Calculated properties

1. Br-terminated Si(100)-(2×1) (one Br per dimer atom), one impact of a neutral 25 eV Br atom, normal incidence aimed 0.93 Å from Br and 0.70 Å from Si, the first 2.1 Å above the top and the second at the top, slab at 0 K, host's highest atom as depth zero with negative values above it: r²SCAN molecular dynamics (remark: one trajectory, not a mean) lattice kinetic energy of the slab at time 45.9 fs 12.06 eV, lattice kinetic energy of the slab at time 58.8 fs 14.05 eV, lattice kinetic energy of the slab at time 124.1 fs 12.01 eV, lattice kinetic energy of the slab at time 268.8 fs 7.76 eV, lattice kinetic energy of the slab at time 367.8 fs 7.32 eV, lattice kinetic energy of the slab at time 535.8 fs 7.89 eV
2. reconstructed β-Si<sub>3</sub>N<sub>4</sub>(0001) surface, free of adsorbates, one impact of a neutral 50 eV Ar atom, incident along the normal, aimed at a point 0.1 Å from the middle of the widest gap between the top atoms, trajectory axis 0.24 Å from N sitting 1.7 Å below the top and 1.54 Å from Si sitting 1.9 Å below the top, slab temperature 0 K, depth below the host's uppermost atom (above it counts as negative): r²SCAN molecular dynamics (remark: one trajectory, not a mean) lattice kinetic energy of the slab at time 38.7 fs 19.30 eV, lattice kinetic energy of the slab at time 83.9 fs 6.27 eV, lattice kinetic energy of the slab at time 150.9 fs 6.78 eV, lattice kinetic energy of the slab at time 201.3 fs 4.88 eV, lattice kinetic energy of the slab at time 229.1 fs 4.39 eV, lattice kinetic energy of the slab at time 271.2 fs 3.06 eV
3. clean Cu(100) surface, one impact of a neutral 50 eV Ar atom, 0° off-normal, 0 K slab, initial line of flight 0.95 and 1.75 Å from two Cu atoms of the top layer, depth z positive into the slab from the outermost host atom: r²SCAN molecular dynamics (remark: one trajectory, not a mean) lattice kinetic energy of the slab at time 0.8 fs 0.00 eV, lattice kinetic energy of the slab at time 5 fs 0.00 eV, lattice kinetic energy of the slab at time 9.2 fs 0.00 eV, lattice kinetic energy of the slab at time 13.4 fs 0.00 eV, lattice kinetic energy of the slab at time 17.7 fs 0.16 eV, lattice kinetic energy of the slab at time 21.7 fs 4.60 eV
4. hydroxylated monoclinic HfO2(001), with 7.6 bridging OH per nm², after adding 7.6 HF per nm², one impact of a neutral 25 eV Ar atom, incident along the normal, aimed at a point 0.1 Å from the highest Hf atom, on a line that passes 0.70 Å from F at the top and 1.99 Å from H at the top, slab at 0 K, depths below the host's highest atom, negative above it: r²SCAN molecular dynamics (remark: the total energy wasn't well conserved; one trajectory, not a mean) lattice kinetic energy of the slab at time 78.7 fs 10.30 eV, lattice kinetic energy of the slab at time 96.8 fs 10.62 eV, lattice kinetic energy of the slab at time 113.6 fs 9.51 eV, lattice kinetic energy of the slab at time 145.9 fs 9.44 eV, lattice kinetic energy of the slab at time 162.1 fs 9.30 eV, lattice kinetic energy of the slab at time 202.7 fs 7.04 eV
5. freestanding 1L h-BN, one impact of a neutral 25 eV Ar atom, θ = 0°, impact parameters 0.71 Å to the topmost B and 0.73 Å to the topmost N, T = 0 K, depth z positive into the slab from the highest host atom, z < 0 above it: r²SCAN molecular dynamics (remark: one trajectory, not a mean) lattice kinetic energy of the slab at time 81.5 fs 12.70 eV, lattice kinetic energy of the slab at time 110.1 fs 12.11 eV, lattice kinetic energy of the slab at time 150.4 fs 12.55 eV, lattice kinetic energy of the slab at time 192.3 fs 11.04 eV
6. clean W(100) surface, one impact of a neutral 25 eV He atom, incidence ⊥ surface, top-layer W 1.45 Å off the incident axis, another W 1.35 Å off it at depth 1.5 Å, slab T = 0 K, depth from the top host atom (+ below, − above): r²SCAN molecular dynamics (remark: the total energy wasn't well conserved; one trajectory, not a mean) lattice kinetic energy of the slab at time 0.4 fs 0.00 eV, lattice kinetic energy of the slab at time 2.2 fs 0.00 eV, lattice kinetic energy of the slab at time 4.1 fs 0.00 eV, lattice kinetic energy of the slab at time 6 fs 0.00 eV, lattice kinetic energy of the slab at time 8 fs 0.00 eV, lattice kinetic energy of the slab at time 10 fs 0.02 eV